Relaxed structures from a DFT study of these cases:
- a 2-atom Nb cluster on α-cristobalite SiO2(101) with 4.9 single silanols per nm²
- a single Nb adatom on α-cristobalite SiO2(101) with 4.9 single silanols per nm²
- a 3-atom Nb cluster on α-cristobalite SiO2(101) with 4.9 single silanols per nm²
- a 4-atom Nb cluster on α-cristobalite SiO2(101) with 4.9 single silanols per nm²
- a 5-atom Nb cluster on α-cristobalite SiO2(101) with 4.9 single silanols per nm²
- a 6-atom Nb cluster on α-cristobalite SiO2(101) with 4.9 single silanols per nm²

They can include metastable forms and reference structures, such as a clean host or a free molecule. Learned potentials proposed many of the starting structures, and made any amorphous part.

A slab (H16Nb4O64Si32, net moment 2 μB), relaxed in r2SCAN+rVV10 with the first 40 atoms held:
116
Lattice="12.8567 0 0 -2.0524 12.6918 0 0 0 26.8" pbc="T T F"
H 7.08 2.814 2
H 3.353 5.987 2
H -0.375 9.16 2
H 8.755 12.333 2
H 1.73 0.184 2.474
H 10.859 3.357 2.474
H 7.132 6.53 2.474
H 3.405 9.703 2.474
O 5.86 1.102 3.332
O 2.133 4.275 3.332
O 11.262 7.448 3.332
O 7.535 10.621 3.332
Si 6.589 2.542 3.355
Si 2.862 5.715 3.355
Si -0.866 8.888 3.355
Si 8.264 12.061 3.355
Si 2.254 0.294 3.843
O 9.267 0.518 3.774
Si 11.383 3.467 3.843
O 5.539 3.691 3.774
Si 7.656 6.64 3.843
O 1.812 6.864 3.774
Si 3.929 9.813 3.843
O 10.941 10.037 3.774
O 0 2.816 3.898
O 9.129 5.989 3.898
O 5.402 9.162 3.898
O 1.675 12.335 3.898
Si 5.232 0.017 4.345
O 2.383 1.84 4.29
Si 1.505 3.19 4.345
O 11.512 5.013 4.29
Si 10.634 6.363 4.345
O 7.785 8.186 4.29
Si 6.907 9.536 4.345
O 4.058 11.359 4.29
O 7.806 2.578 4.414
O 4.078 5.75 4.414
O 0.351 8.923 4.414
O 9.48 12.096 4.414
Si 9.107 1.72 4.848
Si 5.371 4.892 4.846
Si 10.779 11.238 4.848
O 10.408 2.678 4.863
O 6.68 5.842 4.864
Si 1.649 8.062 4.851
O 2.951 9.02 4.866
O -0.774 12.191 4.866
O 5.241 0.64 5.836
O 1.558 3.845 5.816
O 10.696 7.003 5.825
O 6.906 10.159 5.842
O 8.944 1.131 6.341
O 5.126 4.309 6.328
O 1.446 7.47 6.339
O 10.583 10.649 6.341
Si 4.644 0.397 7.314
O 0.23 2.133 7.255
Si 0.957 3.579 7.283
O 9.224 5.381 7.259
Si 10.065 6.758 7.282
O 5.553 8.476 7.324
Si 6.317 9.899 7.324
O 1.833 11.659 7.332
O -0.101 4.744 7.634
O 9.061 7.971 7.63
O 3.627 1.585 7.7
O 5.301 11.085 7.747
Si 9.521 1.37 7.839
Si 5.72 4.474 7.821
Si -1.706 10.828 7.845
O 7.187 3.801 7.866
Si 1.992 7.63 7.855
O 10.994 0.73 7.981
O 3.463 6.982 7.997
O -0.252 10.147 8.004
O 9.626 2.958 8.141
O 5.886 6.031 8.224
O -1.533 12.386 8.226
Si 12.53 1.06 8.322
Si 8.674 4.253 8.278
O 2.131 9.189 8.257
O 5.852 0.422 8.389
O 2.13 3.609 8.386
O 11.221 6.726 8.412
Si 4.985 7.37 8.369
O 7.522 9.925 8.406
Si 1.275 10.551 8.363
O 8.499 0.568 8.803
Si 3.437 2.759 8.81
O 4.736 3.715 8.845
Si -0.311 5.863 8.783
O 0.956 6.872 8.84
Si 8.857 9.095 8.768
Si 5.134 12.309 8.789
O 10.121 10.097 8.858
O -0.172 1.671 9.841
O 8.712 4.874 9.8
O 1.443 11.213 9.841
H 8.769 5.83 9.934
O 5.024 7.941 9.884
O -0.523 5.034 10.159
O 8.653 8.274 10.165
H 0.7 1.645 10.266
O 3.101 2.152 10.274
H 5.875 8.033 10.319
O 5.082 11.86 10.358
H 1.116 10.728 10.601
H 4.224 11.646 10.737
H 3.832 1.951 10.868
Nb 10.816 2.622 11.01
H -0.837 5.411 10.989
H 8.839 8.718 10.996
Nb 8.693 1.167 11.368
Nb 8.27 3.457 11.758
Nb 10.032 2.355 13.223

A slab (H16Nb4O64Si32, net moment 2 μB), relaxed in PBEsol with the first 40 atoms held:
116
Lattice="12.8567 0 0 -2.0524 12.6918 0 0 0 26.8" pbc="T T F"
H 7.08 2.814 2
H 3.353 5.987 2
H -0.375 9.16 2
H 8.755 12.333 2
H 1.73 0.184 2.474
H 10.859 3.357 2.474
H 7.132 6.53 2.474
H 3.405 9.703 2.474
O 5.86 1.102 3.332
O 2.133 4.275 3.332
O 11.262 7.448 3.332
O 7.535 10.621 3.332
Si 6.589 2.542 3.355
Si 2.862 5.715 3.355
Si -0.866 8.888 3.355
Si 8.264 12.061 3.355
Si 2.254 0.294 3.843
O 9.267 0.518 3.774
Si 11.383 3.467 3.843
O 5.539 3.691 3.774
Si 7.656 6.64 3.843
O 1.812 6.864 3.774
Si 3.929 9.813 3.843
O 10.941 10.037 3.774
O 0 2.816 3.898
O 9.129 5.989 3.898
O 5.402 9.162 3.898
O 1.675 12.335 3.898
Si 5.232 0.017 4.345
O 2.383 1.84 4.29
Si 1.505 3.19 4.345
O 11.512 5.013 4.29
Si 10.634 6.363 4.345
O 7.785 8.186 4.29
Si 6.907 9.536 4.345
O 4.058 11.359 4.29
O 7.806 2.578 4.414
O 4.078 5.75 4.414
O 0.351 8.923 4.414
O 9.48 12.096 4.414
Si 5.376 4.89 4.845
Si 9.106 1.719 4.858
O 10.417 2.668 4.883
O 6.68 5.85 4.885
Si 1.65 8.063 4.85
O 2.961 9.019 4.881
Si 10.787 11.237 4.874
O -0.767 12.2 4.878
O 5.258 0.678 5.832
O 1.526 3.836 5.839
O 10.731 6.992 5.842
O 6.894 10.092 5.873
O 5.145 4.249 6.317
O 1.43 7.45 6.326
O 8.883 1.13 6.354
O 10.639 10.702 6.402
O 9.327 5.3 7.216
Si 4.684 0.394 7.315
Si 10.129 6.713 7.326
O 1.878 11.659 7.295
O 0.276 2.169 7.404
Si 0.985 3.633 7.353
Si 6.347 9.908 7.384
O 9.085 7.926 7.646
O 5.514 8.525 7.56
O 5.355 11.14 7.729
Si 9.495 1.331 7.847
O 3.626 1.541 7.767
Si 5.805 4.437 7.783
O 0.014 4.824 7.809
Si 1.97 7.671 7.834
O 10.968 0.668 7.932
O 7.273 3.792 7.861
Si -1.685 10.867 7.939
O 3.417 6.924 7.977
O 5.906 6.012 8.143
O -0.198 10.248 8.134
O 9.667 2.889 8.244
O 2.24 9.235 8.166
Si 8.763 4.244 8.313
O 5.884 0.469 8.405
Si 12.453 1.097 8.42
O 2.252 3.685 8.393
Si 4.933 7.275 8.395
O 7.576 9.955 8.437
Si 1.362 10.58 8.401
O -1.583 12.422 8.402
O 11.208 6.697 8.525
Si 3.522 2.779 8.796
O 0.839 7.102 8.842
Si 8.879 9.045 8.802
Si 5.146 12.316 8.826
O 8.507 0.577 8.899
O 4.879 3.647 8.856
O 10.161 10.039 8.902
Si -0.372 5.793 9.115
H 11.494 3.559 9.688
O 8.763 4.869 9.814
O 12.301 1.777 9.902
O 11.384 4.508 9.95
O 1.585 11.133 9.919
O 4.92 7.533 10.045
H 9.707 4.817 10.136
O 8.512 8.356 10.239
H 2.512 11.155 10.229
H 0.209 2.239 10.329
O 3.135 2.342 10.348
O 4.753 11.725 10.302
H 8.959 7.512 10.425
H 5.812 7.65 10.432
H 3.774 1.799 10.843
H 5.452 11.307 10.828
Nb 1.088 6.978 11.028
Nb 2.145 4.482 11.234
Nb 3.345 6.378 11.475
Nb -0.165 4.997 11.589

A slab (H16Nb4O64Si32, net moment 2 μB), relaxed in rev-vdW-DF2 with the first 40 atoms held:
116
Lattice="12.8567 0 0 -2.0524 12.6918 0 0 0 26.8" pbc="T T F"
H 7.08 2.814 2
H 3.353 5.987 2
H -0.375 9.16 2
H 8.755 12.333 2
H 1.73 0.184 2.474
H 10.859 3.357 2.474
H 7.132 6.53 2.474
H 3.405 9.703 2.474
O 5.86 1.102 3.332
O 2.133 4.275 3.332
O 11.262 7.448 3.332
O 7.535 10.621 3.332
Si 6.589 2.542 3.355
Si 2.862 5.715 3.355
Si -0.866 8.888 3.355
Si 8.264 12.061 3.355
Si 2.254 0.294 3.843
O 9.267 0.518 3.774
Si 11.383 3.467 3.843
O 5.539 3.691 3.774
Si 7.656 6.64 3.843
O 1.812 6.864 3.774
Si 3.929 9.813 3.843
O 10.941 10.037 3.774
O 0 2.816 3.898
O 9.129 5.989 3.898
O 5.402 9.162 3.898
O 1.675 12.335 3.898
Si 5.232 0.017 4.345
O 2.383 1.84 4.29
Si 1.505 3.19 4.345
O 11.512 5.013 4.29
Si 10.634 6.363 4.345
O 7.785 8.186 4.29
Si 6.907 9.536 4.345
O 4.058 11.359 4.29
O 7.806 2.578 4.414
O 4.078 5.75 4.414
O 0.351 8.923 4.414
O 9.48 12.096 4.414
Si 9.104 1.716 4.864
O 10.418 2.669 4.893
Si 5.373 4.886 4.852
O 6.683 5.847 4.894
Si 1.649 8.06 4.856
O 2.962 9.02 4.889
Si 10.784 11.234 4.876
O -0.766 12.199 4.889
O 5.261 0.684 5.835
O 1.524 3.848 5.838
O 10.72 6.996 5.847
O 6.908 10.12 5.866
O 5.126 4.236 6.32
O 1.434 7.427 6.327
O 8.881 1.109 6.355
O 10.619 10.664 6.391
Si 4.68 0.393 7.318
O 9.352 5.286 7.253
Si 10.126 6.72 7.339
O 1.876 11.652 7.288
O 0.272 2.177 7.41
Si 0.984 3.646 7.356
Si 6.339 9.905 7.367
O 5.537 8.494 7.492
O 9.061 7.92 7.666
O 5.319 11.117 7.721
Si 9.511 1.293 7.846
O 3.613 1.536 7.772
O 7.284 3.745 7.807
Si 5.816 4.407 7.778
O 0.011 4.839 7.818
Si 2 7.65 7.828
O 10.989 0.627 7.912
Si -1.669 10.83 7.916
O 3.446 6.895 7.974
O 5.942 5.985 8.141
O 2.282 9.221 8.146
O -0.187 10.181 8.078
O 9.69 2.855 8.247
Si 8.762 4.2 8.31
O -1.53 12.396 8.345
O 5.878 0.461 8.419
Si 12.48 1.058 8.399
O 2.255 3.697 8.395
Si 4.971 7.259 8.371
O 7.556 9.959 8.442
Si 1.366 10.546 8.373
O 11.219 6.737 8.532
Si 3.515 2.778 8.805
Si 8.866 9.058 8.813
Si 5.14 12.294 8.831
O 8.519 0.537 8.897
O 4.889 3.63 8.864
O 0.875 7.098 8.854
O 10.167 10.035 8.903
Si -0.371 5.815 9.128
H 11.477 3.587 9.678
O 8.671 4.791 9.828
O 12.327 1.681 9.91
O 1.534 11.09 9.909
O 11.385 4.524 9.967
O 4.978 7.57 10.015
H 9.578 4.801 10.217
O 8.488 8.403 10.269
H 2.44 11.086 10.269
O 4.768 11.691 10.313
H 0.248 2.068 10.365
O 3.129 2.34 10.363
H 5.872 7.704 10.391
H 9.061 7.687 10.589
H 3.767 1.789 10.849
H 5.48 11.301 10.841
Nb 1.097 7.032 11.066
Nb 2.166 4.534 11.35
Nb 3.376 6.448 11.545
Nb -0.174 5.043 11.635

A slab (H16Nb4O64Si32), relaxed in PBEsol with the first 40 atoms held:
116
Lattice="12.8567 0 0 -2.0524 12.6918 0 0 0 26.8" pbc="T T F"
H 7.08 2.814 2
H 3.353 5.987 2
H -0.375 9.16 2
H 8.755 12.333 2
H 1.73 0.184 2.474
H 10.859 3.357 2.474
H 7.132 6.53 2.474
H 3.405 9.703 2.474
O 5.86 1.102 3.332
O 2.133 4.275 3.332
O 11.262 7.448 3.332
O 7.535 10.621 3.332
Si 6.589 2.542 3.355
Si 2.862 5.715 3.355
Si -0.866 8.888 3.355
Si 8.264 12.061 3.355
Si 2.254 0.294 3.843
O 9.267 0.518 3.774
Si 11.383 3.467 3.843
O 5.539 3.691 3.774
Si 7.656 6.64 3.843
O 1.812 6.864 3.774
Si 3.929 9.813 3.843
O 10.941 10.037 3.774
O 0 2.816 3.898
O 9.129 5.989 3.898
O 5.402 9.162 3.898
O 1.675 12.335 3.898
Si 5.232 0.017 4.345
O 2.383 1.84 4.29
Si 1.505 3.19 4.345
O 11.512 5.013 4.29
Si 10.634 6.363 4.345
O 7.785 8.186 4.29
Si 6.907 9.536 4.345
O 4.058 11.359 4.29
O 7.806 2.578 4.414
O 4.078 5.75 4.414
O 0.351 8.923 4.414
O 9.48 12.096 4.414
Si 9.111 1.721 4.867
O 10.416 2.677 4.88
Si 5.38 4.891 4.869
O 6.684 5.852 4.88
Si 1.646 8.059 4.86
O 2.957 9.016 4.885
Si 10.788 11.236 4.872
O -0.766 12.198 4.88
O 5.219 0.634 5.843
O 1.559 3.853 5.818
O 10.65 7.022 5.828
O 6.901 10.173 5.841
O 1.376 7.455 6.338
O 8.944 1.172 6.39
O 5.207 4.319 6.38
O 10.648 10.68 6.396
O 0.184 2.107 7.214
O 9.222 5.325 7.23
Si 4.62 0.42 7.329
Si 0.895 3.566 7.259
Si 10.018 6.74 7.288
O 5.474 8.522 7.307
Si 6.286 9.927 7.32
O 1.831 11.673 7.438
O -0.19 4.721 7.588
O 3.579 1.612 7.68
O 8.988 7.926 7.692
O 5.29 11.149 7.724
Si 9.472 1.394 7.919
Si 5.692 4.531 7.923
Si 1.918 7.59 7.862
Si -1.709 10.87 7.941
O 3.395 6.929 7.955
O 10.947 0.778 8.15
O 7.169 3.917 8.175
O -0.242 10.243 8.22
O 9.572 2.955 8.33
O 5.807 6.099 8.316
O 2.097 9.145 8.273
O 5.849 0.542 8.383
Si 12.5 1.137 8.411
O 2.054 3.655 8.392
Si 8.713 4.327 8.419
O 11.193 6.759 8.404
Si 4.881 7.429 8.361
O 7.49 9.935 8.407
O -1.595 12.431 8.359
Si 1.328 10.55 8.508
Si 3.353 2.775 8.797
Si -0.386 5.827 8.769
Si 8.811 9.091 8.806
Si 5.094 12.355 8.794
O 8.453 0.595 8.901
O 4.655 3.735 8.889
O 0.918 6.793 8.863
O 10.085 10.081 8.886
O -0.125 1.9 9.843
O 4.933 8.123 9.828
O 8.932 5.072 9.859
O 1.724 11.106 9.998
H 0.799 1.867 10.178
O 2.913 2.134 10.238
H 9.853 5.046 10.198
O -0.782 5.078 10.166
H -0.49 4.149 10.258
H 8.496 7.413 10.314
O 8.586 8.393 10.3
O 4.73 11.763 10.299
H 3.755 11.694 10.443
H 3.464 1.444 10.64
H 4.275 7.985 10.649
H 1.97 10.419 10.68
Nb 5.388 9.789 11.259
Nb 7.634 9.571 12.087
Nb 3.891 9.134 12.93
Nb 6.052 8.918 13.643

A slab (H16Nb4O64Si32), relaxed in rev-vdW-DF2 with the first 40 atoms held:
116
Lattice="12.8567 0 0 -2.0524 12.6918 0 0 0 26.8" pbc="T T F"
H 7.08 2.814 2
H 3.353 5.987 2
H -0.375 9.16 2
H 8.755 12.333 2
H 1.73 0.184 2.474
H 10.859 3.357 2.474
H 7.132 6.53 2.474
H 3.405 9.703 2.474
O 5.86 1.102 3.332
O 2.133 4.275 3.332
O 11.262 7.448 3.332
O 7.535 10.621 3.332
Si 6.589 2.542 3.355
Si 2.862 5.715 3.355
Si -0.866 8.888 3.355
Si 8.264 12.061 3.355
Si 2.254 0.294 3.843
O 9.267 0.518 3.774
Si 11.383 3.467 3.843
O 5.539 3.691 3.774
Si 7.656 6.64 3.843
O 1.812 6.864 3.774
Si 3.929 9.813 3.843
O 10.941 10.037 3.774
O 0 2.816 3.898
O 9.129 5.989 3.898
O 5.402 9.162 3.898
O 1.675 12.335 3.898
Si 5.232 0.017 4.345
O 2.383 1.84 4.29
Si 1.505 3.19 4.345
O 11.512 5.013 4.29
Si 10.634 6.363 4.345
O 7.785 8.186 4.29
Si 6.907 9.536 4.345
O 4.058 11.359 4.29
O 7.806 2.578 4.414
O 4.078 5.75 4.414
O 0.351 8.923 4.414
O 9.48 12.096 4.414
Si 9.109 1.717 4.873
O 10.417 2.676 4.89
Si 5.378 4.888 4.872
O 6.686 5.851 4.891
Si 1.645 8.058 4.865
O 2.96 9.015 4.895
Si 10.785 11.233 4.875
O -0.765 12.196 4.89
O 5.233 0.649 5.841
O 1.55 3.85 5.827
O 10.657 7.027 5.829
O 6.903 10.186 5.841
O 1.379 7.445 6.345
O 8.928 1.148 6.388
O 5.189 4.292 6.375
O 10.62 10.648 6.386
O 0.186 2.102 7.243
O 9.259 5.3 7.236
Si 4.618 0.417 7.32
Si 0.898 3.565 7.28
Si 10.026 6.735 7.29
O 5.51 8.502 7.312
Si 6.297 9.928 7.324
O 1.84 11.657 7.397
O -0.184 4.724 7.628
O 3.566 1.601 7.675
O 8.97 7.907 7.688
O 5.275 11.127 7.744
Si 9.488 1.351 7.912
Si 5.717 4.485 7.909
O 3.426 6.901 7.935
Si 1.95 7.584 7.862
Si -1.695 10.826 7.92
O 10.958 0.701 8.101
O 7.196 3.852 8.112
O -0.226 10.172 8.138
O 9.62 2.916 8.322
O 5.852 6.059 8.298
Si 4.92 7.387 8.343
O 2.153 9.143 8.268
O -1.554 12.392 8.327
O 5.839 0.533 8.393
Si 12.505 1.082 8.404
O 2.064 3.647 8.415
Si 8.735 4.277 8.401
O 11.203 6.777 8.41
O 7.505 9.946 8.413
Si 1.33 10.531 8.465
Si 3.364 2.757 8.812
Si -0.372 5.852 8.794
Si 8.817 9.076 8.809
Si 5.087 12.347 8.809
O 8.46 0.574 8.907
O 4.68 3.707 8.895
O 0.947 6.805 8.878
O 10.11 10.046 8.891
O 4.962 8.076 9.825
O -0.172 1.798 9.868
O 8.884 5.013 9.859
O 1.65 11.132 9.961
O -0.767 5.144 10.216
H 0.721 1.731 10.261
O 2.956 2.101 10.258
H 9.775 4.984 10.262
H 8.468 7.401 10.322
O 8.588 8.376 10.302
O 4.736 11.76 10.322
H -0.405 4.258 10.395
H 3.77 11.733 10.507
H 3.516 1.405 10.64
H 4.347 7.814 10.602
H 1.834 10.472 10.678
Nb 5.39 9.767 11.328
Nb 7.649 9.569 12.146
Nb 3.885 9.093 13.006
Nb 6.071 8.876 13.719

A slab (H16Nb5O64Si32, net moment 1 μB), relaxed in r2SCAN+rVV10 with the first 40 atoms held:
117
Lattice="12.8567 0 0 -2.0524 12.6918 0 0 0 26.8" pbc="T T F"
H 7.08 2.814 2
H 3.353 5.987 2
H -0.375 9.16 2
H 8.755 12.333 2
H 1.73 0.184 2.474
H 10.859 3.357 2.474
H 7.132 6.53 2.474
H 3.405 9.703 2.474
O 5.86 1.102 3.332
O 2.133 4.275 3.332
O 11.262 7.448 3.332
O 7.535 10.621 3.332
Si 6.589 2.542 3.355
Si 2.862 5.715 3.355
Si -0.866 8.888 3.355
Si 8.264 12.061 3.355
Si 2.254 0.294 3.843
O 9.267 0.518 3.774
Si 11.383 3.467 3.843
O 5.539 3.691 3.774
Si 7.656 6.64 3.843
O 1.812 6.864 3.774
Si 3.929 9.813 3.843
O 10.941 10.037 3.774
O 0 2.816 3.898
O 9.129 5.989 3.898
O 5.402 9.162 3.898
O 1.675 12.335 3.898
Si 5.232 0.017 4.345
O 2.383 1.84 4.29
Si 1.505 3.19 4.345
O 11.512 5.013 4.29
Si 10.634 6.363 4.345
O 7.785 8.186 4.29
Si 6.907 9.536 4.345
O 4.058 11.359 4.29
O 7.806 2.578 4.414
O 4.078 5.75 4.414
O 0.351 8.923 4.414
O 9.48 12.096 4.414
Si 1.644 8.06 4.833
Si 10.784 11.241 4.845
Si 9.102 1.719 4.857
O 10.41 2.667 4.867
Si 5.372 4.893 4.851
O 6.682 5.842 4.866
O 2.95 9.017 4.867
O -0.77 12.194 4.866
O 5.268 0.653 5.828
O 1.504 3.847 5.824
O 10.708 6.965 5.842
O 6.973 10.147 5.845
O 5.122 4.343 6.347
O 1.387 7.404 6.275
O 10.624 10.665 6.348
O 8.89 1.142 6.355
O 5.617 8.396 7.235
Si 4.678 0.387 7.299
O 0.195 2.133 7.266
Si 0.922 3.593 7.311
O 9.401 5.235 7.315
Si 10.136 6.674 7.322
Si 6.355 9.828 7.298
O 1.879 11.642 7.296
O 9.05 7.854 7.628
O 3.645 1.548 7.699
O 5.31 10.996 7.683
Si 5.725 4.485 7.844
O -0.083 4.739 7.794
O 3.475 6.928 7.837
Si 1.991 7.566 7.752
Si 9.429 1.285 7.878
O 7.201 3.857 7.854
Si -1.694 10.855 7.86
O 10.927 0.693 7.986
O 2.174 9.15 8.072
O -0.221 10.224 8.07
Si 12.449 1.084 8.337
O 5.841 6.026 8.33
Si 4.952 7.373 8.3
Si 1.347 10.505 8.306
O -1.601 12.405 8.29
O 5.879 0.389 8.381
O 9.492 2.816 8.368
O 2.148 3.577 8.369
Si 8.688 4.225 8.371
O 7.516 9.806 8.442
O 11.277 6.792 8.469
Si 8.891 9.015 8.73
O 8.468 0.409 8.847
Si 3.442 2.73 8.792
O 4.759 3.664 8.85
O 1.047 6.802 8.796
O 10.141 10.029 8.808
Si 5.1 12.171 8.776
Si -0.4 5.736 9.099
H 11.471 3.602 9.728
O 4.962 8.143 9.739
O 12.485 1.756 9.825
O 11.223 4.537 9.834
O 8.541 4.917 9.834
O 1.556 10.986 9.876
H 2.481 11.131 10.146
H 0.493 1.882 10.235
O 8.942 8.319 10.234
O 4.676 11.511 10.208
O 3.078 2.128 10.257
H 9.409 4.948 10.275
H 4.184 8.057 10.31
H 8.384 7.539 10.365
H 5.124 10.697 10.464
H 3.765 1.699 10.772
Nb 11.203 7.814 10.939
Nb 1.142 6.954 11.026
Nb 0.351 9.301 11.304
Nb -0.724 5.565 11.636
Nb -0.365 7.835 13.181

A slab (H16Nb5O64Si32, net moment 1 μB), relaxed in r2SCAN+rVV10 with the first 40 atoms held:
117
Lattice="12.8567 0 0 -2.0524 12.6918 0 0 0 26.8" pbc="T T F"
H 7.08 2.814 2
H 3.353 5.987 2
H -0.375 9.16 2
H 8.755 12.333 2
H 1.73 0.184 2.474
H 10.859 3.357 2.474
H 7.132 6.53 2.474
H 3.405 9.703 2.474
O 5.86 1.102 3.332
O 2.133 4.275 3.332
O 11.262 7.448 3.332
O 7.535 10.621 3.332
Si 6.589 2.542 3.355
Si 2.862 5.715 3.355
Si -0.866 8.888 3.355
Si 8.264 12.061 3.355
Si 2.254 0.294 3.843
O 9.267 0.518 3.774
Si 11.383 3.467 3.843
O 5.539 3.691 3.774
Si 7.656 6.64 3.843
O 1.812 6.864 3.774
Si 3.929 9.813 3.843
O 10.941 10.037 3.774
O 0 2.816 3.898
O 9.129 5.989 3.898
O 5.402 9.162 3.898
O 1.675 12.335 3.898
Si 5.232 0.017 4.345
O 2.383 1.84 4.29
Si 1.505 3.19 4.345
O 11.512 5.013 4.29
Si 10.634 6.363 4.345
O 7.785 8.186 4.29
Si 6.907 9.536 4.345
O 4.058 11.359 4.29
O 7.806 2.578 4.414
O 4.078 5.75 4.414
O 0.351 8.923 4.414
O 9.48 12.096 4.414
Si 9.103 1.722 4.845
Si 5.369 4.888 4.826
Si 1.649 8.066 4.847
O 10.405 2.678 4.867
O 6.674 5.847 4.868
O 2.957 9.018 4.866
Si 10.783 11.24 4.851
O -0.769 12.188 4.864
O 5.208 0.697 5.808
O 1.639 3.854 5.806
O 10.698 6.936 5.855
O 6.876 10.117 5.869
O 8.916 1.134 6.338
O 5.128 4.215 6.265
O 1.448 7.513 6.349
O 10.615 10.659 6.351
O 0.415 2.039 7.161
Si 4.791 0.417 7.339
Si 1.136 3.482 7.295
Si 10.233 6.676 7.376
Si 6.497 9.875 7.422
O 2.241 11.566 7.418
O 9.44 5.276 7.483
O 7.353 3.712 7.612
O 5.801 8.434 7.606
O 11.124 0.664 7.721
Si 5.856 4.319 7.685
O 0.034 4.612 7.684
Si 9.645 1.266 7.778
O 3.605 6.996 7.778
Si 2.105 7.606 7.822
O 9.21 7.86 7.769
O -0.052 10.234 7.798
Si -1.555 10.828 7.811
O 3.724 1.432 7.934
O 5.424 10.969 7.96
O 6.01 5.892 8.084
O 6.194 0.585 8.186
Si 12.602 1.05 8.25
O 9.712 2.8 8.283
Si 8.755 4.087 8.315
Si 5.099 7.195 8.33
O 7.815 9.985 8.346
O -1.453 12.364 8.276
O 2.297 3.498 8.398
O 11.472 6.672 8.412
O 2.24 9.129 8.358
Si 1.43 10.533 8.36
O 8.786 0.387 8.826
O 4.973 3.569 8.802
Si -0.09 5.767 8.804
O 1.195 6.752 8.836
Si 9.071 9.075 8.819
Si 5.314 12.342 8.793
O 10.397 9.993 8.863
Si 3.392 2.526 9.21
O 12.52 1.747 9.709
H 2.391 0.439 9.921
O 8.543 4.554 9.897
O 1.272 11.158 9.858
O 5.097 7.272 9.987
O 2.242 1.376 10.125
H 0.559 1.689 10.126
H 8.646 5.495 10.108
H -0.498 4.186 10.309
O -0.202 5.105 10.284
O 8.804 8.379 10.261
H 2.056 11.467 10.327
O 4.77 12.2 10.344
Nb 5.867 1.982 10.353
H 4.326 7.662 10.422
Nb 5.011 4.897 10.711
H 8.999 8.86 11.066
H 5.42 12.161 11.056
Nb 7.034 3.607 11.419
Nb 2.871 4.473 11.494
Nb 3.72 2.372 11.656

A slab (H16Nb5O64Si32, net moment 1 μB), relaxed in r2SCAN+rVV10 with the first 40 atoms held:
117
Lattice="12.8567 0 0 -2.0524 12.6918 0 0 0 26.8" pbc="T T F"
H 7.08 2.814 2
H 3.353 5.987 2
H -0.375 9.16 2
H 8.755 12.333 2
H 1.73 0.184 2.474
H 10.859 3.357 2.474
H 7.132 6.53 2.474
H 3.405 9.703 2.474
O 5.86 1.102 3.332
O 2.133 4.275 3.332
O 11.262 7.448 3.332
O 7.535 10.621 3.332
Si 6.589 2.542 3.355
Si 2.862 5.715 3.355
Si -0.866 8.888 3.355
Si 8.264 12.061 3.355
Si 2.254 0.294 3.843
O 9.267 0.518 3.774
Si 11.383 3.467 3.843
O 5.539 3.691 3.774
Si 7.656 6.64 3.843
O 1.812 6.864 3.774
Si 3.929 9.813 3.843
O 10.941 10.037 3.774
O 0 2.816 3.898
O 9.129 5.989 3.898
O 5.402 9.162 3.898
O 1.675 12.335 3.898
Si 5.232 0.017 4.345
O 2.383 1.84 4.29
Si 1.505 3.19 4.345
O 11.512 5.013 4.29
Si 10.634 6.363 4.345
O 7.785 8.186 4.29
Si 6.907 9.536 4.345
O 4.058 11.359 4.29
O 7.806 2.578 4.414
O 4.078 5.75 4.414
O 0.351 8.923 4.414
O 9.48 12.096 4.414
Si 5.377 4.907 4.817
Si 1.647 8.067 4.844
Si 9.102 1.721 4.857
O 10.408 2.672 4.865
O 6.687 5.849 4.863
O 2.96 9.007 4.867
Si 10.779 11.237 4.856
O -0.77 12.183 4.864
O 5.222 0.626 5.849
O 1.617 3.793 5.835
O 10.711 6.925 5.864
O 6.924 10.097 5.865
O 5.102 4.361 6.284
O 1.404 7.502 6.342
O 8.888 1.165 6.357
O 10.58 10.651 6.35
O 0.403 1.893 7.178
O 2.177 11.327 7.236
Si 4.728 0.184 7.329
Si 1.111 3.339 7.298
O 9.668 5.068 7.445
Si 10.297 6.551 7.374
O 5.962 8.138 7.375
Si 6.501 9.674 7.363
O 7.364 3.903 7.565
Si 5.787 4.193 7.716
O -0.006 4.442 7.727
O 3.62 7.045 7.668
O 11.011 0.691 7.848
Si 2.098 7.542 7.796
O -0.138 10.183 7.841
Si -1.647 10.749 7.842
O 3.517 1.051 7.923
Si 9.485 1.185 7.864
O 9.188 7.615 7.859
O 5.335 10.66 7.893
O 6.028 0.229 8.333
Si 12.524 0.989 8.315
Si 5.081 7.164 8.308
Si 1.371 10.444 8.327
O 5.022 2.955 8.359
O 2.309 3.364 8.395
Si 8.749 4.101 8.358
O 11.558 6.614 8.397
O 7.766 9.782 8.358
O -1.62 12.257 8.393
O 9.454 2.668 8.517
O 5.682 5.661 8.476
O 2.114 9.011 8.454
O 8.618 0.159 8.754
Si -0.056 5.655 8.78
O 1.311 6.523 8.781
Si 9.022 8.886 8.845
O 10.333 9.818 8.833
Si 5.211 11.982 8.832
Si 3.44 2.279 9.08
O 12.56 1.759 9.74
O 1.338 11.182 9.782
O 8.575 4.78 9.863
H 8.619 5.748 9.921
O 5.138 7.611 9.887
H 2.463 0.372 10.107
H 0.605 1.661 10.137
O 2.296 1.326 10.193
H 4.84 8.473 10.195
Nb 5.779 2.212 10.316
O -0.061 5.037 10.297
O 8.764 8.196 10.292
H 2.169 11.264 10.265
O 4.907 11.416 10.326
H -0.485 4.173 10.403
Nb 2.595 4.551 10.684
Nb 5.058 5.18 10.781
H 4.863 12.127 11
H 8.567 8.729 11.064
Nb 3.713 2.664 11.539
Nb 6.871 4.023 11.482
